Calculations on a gallium–oxygen divacancy (VGa–VO) in InGaZnO4 (P2/m) (Ga and Zn ordered in rows, charge 0, spin 1/2, on the O site with 2 Ga and 2 Zn at a mean 1.99 Å, about C1 symmetry, nucleus: In with 6 O at 2.10 to 2.26 Å, 4.75 Å from the atom with the most spin) with DD-PBE0 on HSE06 geometries (remark: the isotropic part lacks core polarization) yield an isotropic part of the ¹¹⁵In hyperfine interaction of -12.4 MHz and an axial hyperfine parameter b for indium-115 (with A∥ = a + 2b) of 0.45 MHz. Calculations on an In atom (bonded to 6 O; 3.97 Å from the defect) at interstitial H (charge -1; as H on metal; nearest metals In at 1.8 Å, In at 2.1 Å, In at 2.9 Å, In at 2.9 Å and In at 3.2 Å) in amorphous InGaZnO_x (In/Ga/Zn molar ratio 10/1/1) with r2SCAN (remark: not checked against measurements; a learned potential made the glass; usually not the lowest form at this charge; without the cell's charged background, about 0.2 eV higher per unit of positive charge; with the core hole its sign may differ) yield an initial-state In 1s core-level binding energy shift relative to the In average in the defect-free film of -0.06 eV and an initial-state contribution to the In 1s binding energy shift, referenced to the same atom with no defect present of 0.09 eV. With a collision-limit estimate on ωB97M(2)//PBE0-D3(BJ), we obtain for the gas-phase reaction As(NMe2)3 → As(NMe2)2 + NMe2 (remark: not checked against measurements) an upper-limit estimate of log10(k∞ / s⁻¹) at T = 200 °C of -6.8, an upper-limit estimate of log10(k∞ / s⁻¹) at T = 300 °C of -2.1 and an upper-limit estimate of log10(k∞ / s⁻¹) at T = 400 °C of 1.2. With r2SCAN on r2SCAN+rVV10 geometries, we obtain for a Cl atom (bonded to B) of intact adsorbed BCl3 on O-covered Ir(111) (0.25 ML, fcc sites, 2×2) (coverage = 0.98/nm2) (remark: partly dissociated, with a bond stretched by over 18%; a bond of the surface opens) an initial-state Bader charge of Cl (no core hole) of -0.70 e, a Bader charge on Cl in the core-hole state, including the charge of the hole of 0.01 e and a Bader electrons gained by the adsorbate upon core-hole creation (overestimates the charge transfer) of 0.47. Calculations on an O atom (bonded to 3 Ga at 1.81 to 1.94 Å) (the higher in coupling of 2 such) in amorphous Ga2O3 (defect-free, quenched sample 1) with LAK on r2SCAN geometries (remark: such values missed their lab check; a learned potential made the glass) yield a ¹⁷O quadrupole coupling constant (C_Q) of 5.49 MHz. Calculations on the reaction O-H* + RuO4 → O-RuO3(OH)* at a full inhibitor layer of 2,2,6,6-tetramethyl-3,5-heptanedione (enol) (bound by Hthd + OH* → C11H19O2* + H2O; 1.4 per nm²) on amorphous SiO2 with 4.1 OH/nm² (cell footprint 1.45 nm², gas pressure set to 10 Pa) with transition-state theory on rev-vdW-DF2//r2SCAN+rVV10 (remark: not checked against measurements; one patch of a glass that a learned potential made; the product can fall back, so it assumes a further step that takes 1 s; the reference layer relaxed to a lower form; the slab has a lower form; with estimated vibrations) yield a log10 of the site-normalised net rate (s⁻¹) at 150 °C, parallel reactions not considered of -21.6, a log10 of the site-normalised net rate (s⁻¹) at 250 °C, parallel reactions not considered of -19.8 and a log10 of the site-normalised net rate (s⁻¹) at 350 °C, parallel reactions not considered of -18.6. Calculations on dissociative ionization of gaseous RhFCl into RhCl + F⁺ + 2 e⁻ by electron impact with PBE0-D3(BJ)//ωB97X-D3(BJ) (remark: not checked against measurements) yield a thermodynamic threshold (T = 0 K) of 21.38 eV. Calculations on breakdown of CHCC already adsorbed on ruthenium (0001) into CH* and C2* with r2SCAN+rVV10//rev-vdW-DF2 (remark: not checked against measurements) yield a reaction energy E_rxn, non-interacting separate adsorbates of -0.32 eV. Calculations on breaking of the Ga–P bond in the GaP model compound Ga(OH)2(H2O)-PH2 by ethanoic acid under aqueous conditions (3 extra explicit H2O, [etchant] = 1 M, incoming ligand coordinates to the metal first) with LC-ωPBE-D3(BJ)/SMD//B3LYP-D4 (remark: this method missed its lab check; the metal has fewer neighbors than in many solids, so may react far more easily than its film; the metal may hold too few waters; ωB97M-V's barriers on metals are below measured ones) yield a Gibbs energy of activation at 25 °C taken as the largest increase from the reactants or any preceding minimum of 58.0 kJ/mol and a log10 of the Eyring rate constant per bond (s⁻¹) at 25 °C and 1 M etchant of 2.6. With CCSD(T)//ωB97X-D3(BJ), we obtain for electron-impact ion-pair formation of In⁺ and H⁻ from gas-phase InH (remark: not checked against measurements) a thermodynamic threshold (T = 0 K) of 7.49 eV. Calculations on the surface reaction NH3(ads) + O(ads) → NH2(ads) + OH(ads) on Al/Co-terminated CoAl(110) with harmonic transition-state theory on optB88-vdW//rev-vdW-DF2 (remark: the same calculation in rev-vdW-DF2 missed its lab check on barriers) yield a log₁₀(k_−1/s⁻¹), reverse step, per site with θ = 1 for each reacting adsorbate, T = 300 °C of 7.8. Calculations on gas-phase IrCl3⁺ production via e⁻ + IrCl3(OH) → IrCl3⁺ + OH + 2e⁻ with ωB97M-V//ωB97X-D3(BJ) (remark: not checked against measurements; a ground state's spin is unsure) yield a thermodynamic threshold (T = 0 K) of 11.97 eV. Calculations on a H dopant on a Se site (HSe) in monoclinic As2Se3 (Wyckoff site 4e with 2 As neighbors at an average distance of 2.41 Å, chemical potentials set to those of the pure elements) with rev-vdW-DF2 with HSE06 band edges (remark: not checked against measurements) yield an E_form (EF at midgap) of 1.21 eV and a stable charge state q at midgap EF of 1 e. With B2GP-PLYP-D3(BJ)//ωB97X-D3(BJ), we obtain for the gas-phase ion-pair formation e⁻ + In(C5Me5)Me → In(C5Me5)⁺ + CH3⁻ + e⁻ (remark: not checked against measurements) a thermodynamic threshold (T = 0 K) of 7.12 eV. With r2SCAN, we obtain for S on Ge's site in zinc-blende GeSi (F-43m) (ordered model, charge +1, 1 unpaired electron) (remark: rough, as its electronic state depends on the k-points; its structure depends on the supercell's size) a distance of the sulfur atom from its nominal lattice position of 0.26 angstrom. Calculations on germanium-doped ZrO2, monoclinic P21/c polymorph, 6.25% cation-site doping (in-plane lattice fixed to the polar phase's (001) plane at -3% biaxial strain, most stable orientation of this phase, one Zr30Ge2O64 special quasirandom structure) with r2SCAN (remark: not checked against measurements) yield a shortest pseudocubic lattice parameter of 4.901 angstrom, an intermediate pseudo-cubic cell parameter of 5.159 angstrom and a maximum pseudocubic lattice parameter of 5.441 angstrom. With r2SCAN-D4//ωB97X-D3(BJ), we obtain for the gas-phase oxidative addition WCp2 + Si2H6 → W(SiH3)2Cp2 (remark: the same calculation in ωB97M-V missed its lab check on transition metals' reaction enthalpies; strong spin-orbit coupling is left out) a heat of reaction ΔH at 298 K of -208.0 kJ/mol. Calculations on an isolated Mg⁰–Xe⁰ atom pair (most stable electronic state found) with scalar-relativistic r2SCAN yield an energy of the HOMO with the atoms 0.2 Å apart of -3.30 eV, an energy of the HOMO with the atoms 0.25 Å apart of -4.08 eV, an energy of the HOMO with the atoms 0.3 Å apart of -4.46 eV, an energy of the HOMO with the atoms 0.35 Å apart of -1.17 eV, an energy of the HOMO with the atoms 0.4 Å apart of -1.81 eV and an energy of the HOMO with the atoms 0.45 Å apart of -2.67 eV. With PBE0-D3(BJ)//ωB97X-D3(BJ), we obtain for the gas-phase dissociative ionization e⁻ + SiCl2BrI → SiClBrI + Cl⁺ + 2 e⁻ (remark: not checked against measurements) a thermodynamic threshold (T = 0 K) of 17.34 eV. Calculations on the reaction N-H* + MoOF4 → N-MoOF3* + HF on β-Si3N4(0001) with 6.0 OH and 6.0 NH per nm² (1.50 nm² cell) with HSE06-D3(BJ)//r2SCAN+rVV10 (remark: not checked against measurements; the gaseous product is hardly bound there; the slab has a lower form) yield an E(adsorbed products) − E(separated reactants) of 0.96 eV. Calculations on an Al dopant on a Ge site (AlGe) in quartz-type GeO2 (ground-state structure at each charge state q) with HSE06 (remark: the supercell may bias an open shell's anisotropy; not checked against measurements) yield a lowest eigenvalue of the elastic dipole tensor in charge state +1, with the Fermi level at the VBM (positive for lattice expansion) of 0.2 eV, a median eigenvalue of Pij for q = +1 and EF = Ev (positive = lattice expansion) of 0.3 eV and a largest eigenvalue of the defect force-dipole tensor at charge +1, with the Fermi level at the valence band edge (positive when the defect expands the lattice) of 2.8 eV. With optB88-vdW//r2SCAN+rVV10, we obtain for the reaction Ta(NMe2)5 → Ta(NMe2)4* + NMe2* (Ta(NMe2)5 = pentakis(dimethylamido)tantalum) at a full inhibitor layer of (dimethylamino)trimethylsilane (bound by SiMe3(NMe2) → SiC5H14N* + ½ H2; 2.0 per nm²), less one molecule per cell, on bare W(110) (1.48 nm² cell) (remark: not checked against measurements; a product has no bond to the surface, and might desorb) an E(adsorbed products) − E(separated reactants) of -1.17 eV. With collision-limit rate theory on PBE0-D3(BJ)//ωB97X-D3(BJ), we obtain for the bimolecular gas-phase exchange CoCl2 + AlH3 → CoHCl + AlH2Cl (remark: not checked against measurements; no saddle was found, and the real rate may be far lower; the pair may be trapped as a complex) a log10 of an upper bound on the high-pressure-limit rate coefficient in cm³ molecule⁻¹ s⁻¹ at 100 °C of -9.4, a log10 of an upper bound on the high-pressure-limit rate coefficient in cm³ molecule⁻¹ s⁻¹ at 200 °C of -9.3, a log10 of an upper bound on the high-pressure-limit rate coefficient in cm³ molecule⁻¹ s⁻¹ at 300 °C of -9.3 and a log10 of an upper bound on the high-pressure-limit rate coefficient in cm³ molecule⁻¹ s⁻¹ at 400 °C of -9.2. Calculations on a N dopant on an O site (NO) in B1 MgO (S = 1/2 center, net charge 0, point symmetry ~D3d) with HSE06 yield a sum of Mg atomic spin populations of 0.07 electrons, a sum of N atomic spin populations of 0.79 electrons and a sum of O atomic spin populations of 0.14 electrons.